crystal	symmetry	case	theory	remark	result
Li2UMo2O10	P-1	neutral missing oxygen atom (site 1 of 5), cell size N_atoms = 30	HSEsol	-	calculated widest gap near the Fermi level 2.474 eV; calculated gap between filled and empty levels 2.185 eV
Mg3Cd3STe5	P3m1	-	DFT-PBEsol	-	calculated widest gap near the Fermi level 0.602 eV; calculated gap between filled and empty levels 0.602 eV
ordered Mg0.5Hg0.5Se	P1	gold substituting for mercury (site 2 of 2), dopant: Au, 25%	DFT-HSE06	-	lattice constant a 4.142 Å; lattice constant b 6.691 Å; lattice constant c 7.937 Å; mean distance from the doped site to its 3 nearest neighbours 2.514 Å; change in volume per atom -0.777 %
Mg8PdAu2	Immm	-	DFT-PBEsol	-	density of states within about 0.4 eV of the Fermi level 0.337 states/eV per atom
PdAuBi4(010) slab	P21/c	13.6 Å thick film	DFT-r2SCAN	-	density of states within about 0.2 eV of the Fermi level 0.404 states/eV per atom
Zr2In3	P4/m	-	DFT-PBEsol	-	volume 21.5 Å³ per atom
RbTlLaInO4	P2/m	-	DFT-r2SCAN	-	volume 17.5 Å³ per atom
BaLaVO4	Cmcm	-	DFT-PBEsol	-	density of states within about 0.4 eV of the Fermi level 0.349 states/eV per atom; spin polarisation near the Fermi level 59.38 %; largest spin moment on one atom 1.310 μB
LaAg4In8	C2/m	platinum substituting for silver (site 2 of 2), dopant: Pt, 12.5%	DFT-HSE06	-	density of states within about 0.4 eV of the Fermi level 0.299 states/eV per atom
PdFeOTe	P4/nmm	-	CHGNet 0.3.0 (machine-learned potential)	doubtful: it relaxed to a cell whose proportions differ from the given one's by over 8%	volume 18.1 Å³ per atom
LaLuO3	P63/mmc	neutral missing lutetium atom, 30-atom simulation cell, with respect to the elemental phases	MACE-MPA-0 (machine-learned potential)	-	formation energy 13.48 eV
Sn4GeTe5	R-3m	(11-20) surface, 4.4 Å film	mBEEF	doubtful: it includes the strain energy of another functional's geometry	surface energy 0.15 J/m²
β-MgMoO4	-	zinc substituting for magnesium (site 2 of 2), 1 in every 4 substituted	DFT-r2SCAN	-	median energy of the optical transitions 7.665 eV
CaNiCN	-	film, in (100) orientation,, approximately 9 Å thick, indexed in the ordered unit cell, with Pb on the outermost Ca sites	DFT-r2SCAN	doubtful	density of states within about 0.2 eV of the Fermi level 0.278 states/eV per atom
AgCu7(110) slab	P4/mmm	3.7 Å thick film	DFT-r2SCAN	-	density of states within about 0.2 eV of the Fermi level 0.305 states/eV per atom
PdPtGe(100) slab	P4/nmm	7.7 Å thick film	DFT-PBEsol	-	calculated band gap 0.00 eV
TaCo2Al5	I4/mmm	neutral missing tantalum atom, 40-atom simulation cell, with respect to the elemental phases	r2SCAN+rVV10	-	formation energy 1.68 eV
CsICl6	R-3m	(11-20) surface, 20.0 Å film	DFT (LDA)	-	ionization energy 7.25 eV
In2AlAs3	P1	Ge substituting for In (site 1 of 4), 1 in 12	DFT-HSE06	doubtful: the k-mesh, or the interpolation on it, may be too coarse	substitution energy 1.47 eV
KB2SbO6	R-3	-	DFT-r2SCAN	-	lattice constant a 4.886 Å; lattice constant c 18.23 Å
Li2O(110) slab	P42/mnm	9.1 Å thick film	DFT-HSE06	-	surface energy 0.72 J/m²
MnRu2As	Fm-3m	-	DFT-PBEsol	-	lattice constant a 5.958 Å; density 10.43 g/cm³; mean distance to the nearest neighbour 2.580 Å; shortest distance between two atoms 2.580 Å
rock-salt ScN	-	antimony substituting for scandium, 1 in every 16 substituted	DFT-PBEsol	-	density of states within about 0.4 eV of the Fermi level 0.165 states/eV per atom
Sr3Sc4O9	R3	cadmium substituting for scandium (site 2 of 4), 1 in every 8 substituted	r2SCAN+rVV10	-	net spin moment of the cell 1 μB; largest spin moment on one atom 0.170 μB